First-principles data

[rev-vdW-DF2] dissociation of adsorbed SiH4 into SiH3* and H* on the Co/Si-terminated (100) surface of CoSi at an EtCp precoverage of 1.9 nm⁻², 1.56 nm² cell (remark: this method missed its lab check on clean surfaces' barriers; the saddle has no imaginary mode on a rigid slab; the saddle is mainly another motion than the bond's breaking; the clean surface's value is doubtful; the clean surface's cell may differ in width): difference in gas-referenced transition-state energy between the covered and clean surfaces (covered − clean) = -0.13 eV
[LDA on r2SCAN+rVV10 geometries] isolated slab with 6 metal-atom layers built from bulk P21/c HfO2 in the (-111) orientation, with 2 H2O taken up on each face, doped with 1 La for Hf and 1 interstitial H per 44 Å² cell, dopants in the second cation layer (remark: not checked against measurements): doping reaction energy (reactants: H2O and hexagonal La2O3, by-product: monoclinic HfO2) = 0.498 eV per La
[harmonic transition-state theory on optB88-vdW//rev-vdW-DF2] Ru(C2H5)Cp(CO)2* → Ru(C2H4)Cp(CO)2* + H* on Ru(10-15) precovered with 8.9 CO per nm², 1.69 nm² cell (remark: the same calculation in rev-vdW-DF2 missed its lab check on clean surfaces' barriers; any barrier to entering the layer is left out; may be too fast, as any rise to the separated fragments isn't counted): log₁₀ of the reaction probability per gas-surface collision at 300 °C, without blocking by the layer = -0.1
[LAK with a full core hole on r2SCAN geometries] amorphous Ga-Zn-O with Ga:Zn = 2:1, O atom (of those within 4 Å) whose 1s level changes most at an O vacancy (charge +2) (remark: such values missed their lab check; a learned potential made the glass; some sites include a lasting rearrangement of the glass): 1σ of the O K-edge XANES centroid (N = 34 sites) = 0.22 eV, O K-edge XAS centroid (528–548 eV, 1 eV broadening, calibrated to the measured ZnO peak), averaged over the 14 sites bonded to 2 Ga and 1 Zn = 538.60 eV, O K-edge XAS centroid (528–548 eV, 1 eV broadening, calibrated to the measured ZnO peak), averaged over the 3 sites bonded to 2 Ga and 2 Zn = 538.64 eV, O K-edge XAS centroid (528–548 eV, 1 eV broadening, calibrated to the measured ZnO peak, averaged over the 9 O sites bonded to 3 Ga) = 538.73 eV, O K-edge XAS centroid (528–548 eV, 1 eV broadening, calibrated to the measured ZnO peak), averaged over the 3 sites bonded to 3 Ga and 1 Zn = 538.79 eV, O K-edge XAS centroid (528–548 eV, 1 eV broadening, calibrated to the measured ZnO peak), averaged over the 3 sites bonded to 1 Ga and 3 Zn = 538.38 eV
[DFT-PBEsol] Fe [Im-3m, cubic], (100) cleavage with P replacing Fe atoms at the fracture plane, 3.22 P per nm² or 1 per 4 primitive cells of the plane, neutral cell, cut between atomic planes 1.39 Å apart: unrelaxed separation energy at an opening displacement of 2.2 Å = 5.026 J/m², decohesion energy for complete rigid separation = 5.684 J/m²
[PBEsol on HSE06 geometries] baddeleyite (ZrO2), Nb_Zr–H_i, charge -1, spin 1/2, about C1 symmetry, nucleus: O with 2 Zr at 2.02 to 2.10 Å, 1 Nb at 2.10 Å and 1 H at 2.13 Å, 2.1 Å from the atom with the most spin: isotropic ¹⁷O HFCC = 2.80 MHz, ¹⁷O anisotropic HFCC A_aniso (A∥ = A_iso + 2A_aniso) = -3.10 MHz, ¹⁷O quadrupole coupling constant = -1.87 MHz, Voronoi spin population of the atom = 0.033 electrons
[r2SCAN on r2SCAN+rVV10 geometries] BPSG oxide with atomic ratios B/Si = 3/14 and P/Si = 2/14 (simulation cell Si28B6P4O75), reaction B-O + CH3OH → B-OCH3 + H-O of one molecule with one B-O bond, mean over 3 typical bonds (remark: barely checked against measurements; the glass is a bond-switching model; probably about 0.2 eV too low, to judge by coupled cluster on molecules; at some sites the attacked bond doesn't fully break; at some sites it includes the molecule's move from another atom, where it may react more easily): Ea (from the molecule's lowest state next to the bond) = 1.64 eV
[HSE06 at r2SCAN's lattice] c-In2O3, Si_In–Si_In, charge +2, C1 symmetry, local vibrational mode: the highest of 8 found about its light atoms, mainly a stretch of O-Si (remark: its lab check passed, but had no case like this; further local modes may be missing): harm. freq. = 862 cm⁻¹
[HSE06 on r2SCAN geometries] amorphous In-Ga-Zn-O (In:Ga:Zn = 2:1:3), O atom (bonded to 2 In and 1 Zn; 2.86 Å from the defect) at interstitial H (charge -1; as H on metal; nearest metals Zn at 1.6 Å, Zn at 1.7 Å, Zn at 2.8 Å, Zn at 2.8 Å and Ga at 3.0 Å) (remark: such values missed their lab check; a learned potential made the glass; usually not the lowest form at this charge): ¹⁷O QCC (C_Q) = 4.70 MHz
[rev-vdW-DF2] interstitially dissolved hydrogen just under the stepped (211) face of rhodium, 1.4 H atoms/nm², most stable site up to 2.15 Å deep: vibrational wavenumber of H in the frozen host (lowest of its three modes) = 663 cm⁻¹, frequency ν of the second stiffest of the three localized H modes with the host held fixed = 760 cm⁻¹, frozen-host frequency of the hardest of the three vibrational modes of the hydrogen atom = 805 cm⁻¹
[PBEsol on HSE06 geometries] rutile GeO2 [P4_2/mnm, tetragonal], N_O–N_O, charge 0, spin 1, about C2h symmetry, nucleus: N with 3 Ge at 1.91 to 1.94 Å, part of the defect and with the most spin, mean of 2 alike: isotropic ¹⁴N hfcc = 11.8 MHz, ¹⁴N anisotropic hyperfine constant b (A∥ = a + 2b) = 18.6 MHz, ¹⁴N nuclear quadrupole coupling constant = 2.90 MHz, Voronoi spin population of the atom = 0.786 electrons
[RPBE//rev-vdW-DF2] AlHF2 on Al/Ru-terminated RuAl(110) (remark: the same calculation in rev-vdW-DF2 missed its lab check on binding energies): ΔG_ads (harmonic approximation, 200 °C, 10 Pa) = -0.82 eV, ΔG_ads (harmonic approximation, 300 °C, 10 Pa) = -0.57 eV, ΔG_ads (harmonic approximation, 400 °C, 10 Pa) = -0.31 eV
[r2SCAN ΔSCF on HSE06 geometries] amorphous Al2O3 on bixbyite In2O3(001), In atom (bonded to 5 O at 2.10 to 2.39 Å; 2.5 Å from the defect's centre; 1.1 Å into the bixbyite In2O3 from the interface) at an O vacancy (charge +2; 0.1 Å into the amorphous Al2O3 from the interface) in a stack (remark: atoms' shifts narrowly missed their lab check; one small model of the interface; includes a wider rearrangement of the stack; a final state kept from drawing electrons into an empty level): XPS binding-energy shift of In 3d from the same atom's defect-free value = 1.27 eV
[PBEsol at r2SCAN's lattice] wurtzite ZnO [P63mc], Si on Zn's site next to a vacancy of Zn, charge 0, C1 symmetry, local vibrational mode: the highest of 5 found about its light atoms, mainly a stretch of O-Si (remark: its lab check passed, but had no case like this; further local modes may be missing): harm. freq. = 908 cm⁻¹
[PBEsol ΔSCF on r2SCAN+rVV10 geometries] GaN(10-10), with one NH2 on each top Ga and one H on each top N, C atom (in CH5GaN; bonded to 3 H and Ga) of the adsorbed product of the step N-GaMe2* + NH3 → N-GaMe(NH2)* + CH4 (earlier: GaMe3 binds at N-H and loses Me as CH4), coverage 1.01 per nm² (remark: its lab check passed, but had no case like this; the product may have lower forms): C 1s binding energy (referenced to the vacuum level of the adsorbate-free surface, calibrated to one measured line) = 288.20 eV
[DD-r2SCAN + one-dimensional multiphonon theory with HSE06 coupling] rutile TiO2 [P42/mnm], vacancy of Ti, net spin 1 μB at charge -1 and 0 μB at charge -2, in a metastable form at charge -2 (remark: one charge is never the lowest (negative U); depends on the cell's size; other routes probably dominate; such values missed their lab check badly, and real capture can be far faster): direct nonradiative multiphonon electron capture cross section at room temperature, initial charge state -1 = 7.6e-17 cm²
[DFT-r2SCAN] monoclinic HfO2 [P2_1/c, monoclinic], Ba_Hf–C_O, charge +2, on the O site with 3 Hf at 2.04 to 2.14 Å: q_Bader(O) for one atom 2.7 Å from the defect center (higher of 2 distinct values at this distance) = -1.28 e, Bader charge on a single O atom at 2.8 Å from the defect centre = -1.28 e, Bader charge on a single O atom at 2.9 Å from the defect centre = -1.31 e, Bader charge on a single O atom at 3.0 Å from the defect centre = -1.33 e, Bader charge on a single Hf atom at 3.4 Å from the defect centre = 2.60 e, Bader charge on a single O atom at 3.4 Å from the defect centre = -1.35 e
[PBEsol ΔSCF on HSE06 geometries] Al2O3 on Al0.25Ga0.75N(0001), N atom (bonded to 2 Al at 1.89 to 1.90 Å and 2 Ga at 1.96 to 1.97 Å; 3.2 Å from the defect's centre; 4.1 Å into the Al0.25Ga0.75N from the interface at the Ga face (0001) of Al0.25Ga0.75N) at an N vacancy (charge 0; spin moment 1 μB; 4.0 Å into the Al0.25Ga0.75N from the interface at the Ga face (0001) of Al0.25Ga0.75N) in a stack (remark: atoms' shifts narrowly missed their lab check; one small model of the interface; the glass has partly ordered): ΔEB^initial(N 1s) vs. the same atom without the defect = 0.00 eV, contribution of final-state screening to the nitrogen 1s XPS shift compared with the same atom without the defect = -0.20 eV
[harmonic transition-state theory on optB88-vdW//rev-vdW-DF2] elementary step RhCl(CO)* → RhCl* + CO* on RhAl(110) (Al/Rh termination) precovered with 4.0 Cl per nm², 1.01 nm² cell (remark: the same calculation in rev-vdW-DF2 missed its lab check on clean surfaces' barriers; the barrier may be too high, as the path starts above the reactants' lowest state): log10 of the reverse rate coefficient in s⁻¹ per surface site at 300 °C, for unit coverages of the reacting species = 8.7
[r2SCAN+rVV10] bilayer of α-In2Se3-type In2Te3 (fourfold side down) in AbBcA BcCaB stacking, sites lettered from the bottom, anions in capitals (remark: not checked against measurements; rough, as the gap is nearly or fully closed; a layer's own planes slip at some shifts, so it may keep its form only by symmetry): valence band edge position EV relative to E_vac above the slab (at 0.29 of the path from Γ to M) = -5.792 eV, contribution of layer 1 from the bottom to the valence band maximum = 0.00 %, contribution of layer 2 from the bottom to the valence band maximum = 100 %, CB edge position (M point) vs. top vacuum level = -5.646 eV, contribution of layer 1 from the bottom to the conduction band minimum = 94 %, contribution of layer 2 from the bottom to the conduction band minimum = 6 %
[DFT-r2SCAN] SiO2 [P41212], α-cristobalite structure, in tension along [110], other stresses relaxed (remark: the structure may change to another form before the highest stress; past the first instability in r2SCAN): strain energy at 37.5% tensile strain = 572.2 meV/atom, strain energy at 40% tensile strain = 667.6 meV/atom, strain energy at 42.5% tensile strain = 770.2 meV/atom, strain energy at 45% tensile strain = 879.9 meV/atom, strain energy at 47.5% tensile strain = 996.3 meV/atom, strain energy at 50% tensile strain = 1118.7 meV/atom
[DFT-r2SCAN] Ti [P63/mmc], free-standing 0.67 nm thick (10-11) film, 6 atomic layers, both faces Ti-terminated and cut 0.37 Å above the next layer, 300 K, current along [1-210] (remark: not checked against measurements; magnetic here, unlike the bulk, perhaps spuriously; functionals differ widely on its moments; very sensitive to the Fermi level): ballistic Landauer conductance per width = 4.87 G₀/nm, area-specific ballistic conductance G_bal/A = 0.564 ×10¹⁵ S/m², specific ballistic conductance (G/A) divided by its bulk value = 0.922, bulk-normalized conductivity (CRTA, same τ as bulk) = 0.745, fraction of the ballistic conductance carried by the more conductive spin channel = 50 %
[DFT-r2SCAN] diffusion of the pair of substitutional Pd and a vacancy on Ni sites along the Σ5 (310)[001] symmetric tilt grain boundary in CsCl-type NiAl (remark: not checked against measurements; a path might leave an antisite behind; a lower path may exist): energy barrier to migration along [1-30] = 3.32 eV, excess migration barrier over bulk for the easiest direction = -0.83 eV, migration barrier in the easiest direction minus the bulk's, plus the segregation energy = -1.60 eV
[PBEsol on r2SCAN geometries] RuTi [Pm-3m, cubic], point defect Zn_Ti, rich limits set by the pure elements or spontaneous vacancies, ignoring other compounds (remark: not checked against measurements; may not be converged with the cell's size): dissolution energy of Zn from bulk Zn (Ru-rich) = -0.65 eV, dissolution energy of Zn from bulk Zn (Ti-rich) = 0.86 eV